Calculated properties

When an O atom (bonded to 3 In and 1 Zn; 3.81 Å from the defect) at two interstitial H from a split H2 (charge 0; as one H on metal and a hydroxyl; the metals nearest to either H are Zn at 1.6 Å, Zn at 1.7 Å, In at 2.6 Å, Zn at 2.6 Å and In at 2.6 Å) in amorphous oxide of In and Zn in the atomic ratio 2:1 is calculated with r²SCAN (remark: such values missed their lab check; a learned potential made the glass), the ¹⁷O quadrupole coupling C_Q (eQV_zz/h) is -2.71 MHz and the quadrupole asymmetry parameter η is 0.40.